Simulation summary

Q: What does PBEsol give for AgBSe2 in I-42d, No. 122 (remark: doubtful)?
A: The direction-averaged hole mass m_h (harmonic mean) is 0.327 mₑ.

Q: What does rev-vdW-DF2 give for Se substituting for Ta in B-Ta2O5 in C2/c (1 in 12)?
A: The M_tot per cell is 0.999 Bohr magnetons and the highest spin magnetic moment among all atomic sites is 0.177 Bohr magnetons.